Sr7Sn(BO3)6 (R-3) was studied in r2SCAN, where its m*_DOS (electrons) equals 0.65 m₀, its effective density of states at the conduction band edge at room temperature equals 1.3e+19 per cm³, its energy distance from the lowest conduction band to the next equals 1.77 eV, its hole effective mass m_h* equals 17 m₀, its DOS effective mass m*_DOS (holes) equals 20 m₀ and its effective DOS N_v (T = 300 K) equals 2.2e+21 per cm³.
monoclinic Ce2LiRb3O6 (C2/m, #12) was studied in r2SCAN, where its m*_DOS (electrons) equals 14 m₀, its effective density of states at the conduction band edge at room temperature equals 1.3e+21 per cm³, its energy distance from the lowest conduction band to the next equals 0.03 eV, its hole effective mass m_h* equals 4.3 m₀, its DOS effective mass m*_DOS (holes) equals 12 m₀ and its effective DOS N_v (T = 300 K) equals 9.9e+20 per cm³.
Within r2SCAN, monoclinic Cu2BaF6 (P21/m, #11) is found to have a m*_DOS (electrons) of 20 m₀, an effective density of states at the conduction band edge at room temperature of 2.2e+21 per cm³, an energy separation to the next conduction band of the same spin of 0.00 eV, a DOS effective mass m*_DOS (holes) of 23 m₀, an effective DOS N_v (T = 300 K) of 2.8e+21 per cm³ and an energy separation to the next valence band of the same spin of 0.00 eV.
Within r2SCAN, monoclinic AgCeNaS3 (P21/m, #11) is found to have a m*_DOS (electrons) of 35 m₀, an effective density of states at the conduction band edge at room temperature of 5.3e+21 per cm³, an energy distance from the lowest conduction band to the next of 0.00 eV, a hole effective mass m_h* of 3.6 m₀, a DOS effective mass m*_DOS (holes) of 7.7 m₀ and an effective DOS N_v (T = 300 K) of 5.3e+20 per cm³.
Nd4V5Si4O22 (P-1) was studied in r2SCAN+U, where its m*_DOS (electrons) equals 2.2 m₀, its effective density of states at the conduction band edge at room temperature equals 8.2e+19 per cm³, its energy separation to the next conduction band of the same spin equals 0.24 eV, its exchange splitting between the conduction band minima of the two spin channels equals 0.75 eV, its hole effective mass m_h* equals 2.5 m₀ and its DOS effective mass m*_DOS (holes) equals 3.8 m₀.
ThAgAsO (P4/nmm) was studied in r2SCAN, where its m*_DOS (electrons) equals 0.29 m₀, its effective density of states at the conduction band edge at room temperature equals 3.9e+18 per cm³, its energy distance from the lowest conduction band to the next equals 0.64 eV, its hole effective mass m_h* equals 0.23 m₀, its DOS effective mass m*_DOS (holes) equals 0.51 m₀ and its effective DOS N_v (T = 300 K) equals 9.1e+18 per cm³.
Within r2SCAN+rVV10, monoclinic BeCsBr3 (C2/m, #12) is found to have a m*_DOS (electrons) of 0.34 m₀, an effective density of states at the conduction band edge at room temperature of 5e+18 per cm³, an energy distance from the lowest conduction band to the next of 0.25 eV, a hole effective mass m_h* of 4.2 m₀, a DOS effective mass m*_DOS (holes) of 9.1 m₀ and an effective DOS N_v (T = 300 K) of 6.9e+20 per cm³.
Within r2SCAN, orthorhombic RbDyS2O8 (Pnna, #52) is found to have a m*_DOS (electrons) of 4.2 m₀, an effective density of states at the conduction band edge at room temperature of 2.2e+20 per cm³, an energy distance from the lowest conduction band to the next of 0.00 eV, a hole effective mass m_h* of 3.5 m₀, a DOS effective mass m*_DOS (holes) of 5.6 m₀ and an effective DOS N_v (T = 300 K) of 3.3e+20 per cm³.